Simulation summary

Q: What does r²SCAN give for B4CrMn (space group Immm, No. 71)?
A: The ρ × λ (worst axis) is 16.4 ×10⁻¹⁶ Ω m².

Q: What does r²SCAN+U give for KO16Ti8 (space group P-1, No. 2)?
A: The avg. Bader charge (K) is 0.91 e, the avg. Bader charge (Ti) is 2.35 e and the avg. Bader charge (O) is -1.23 e.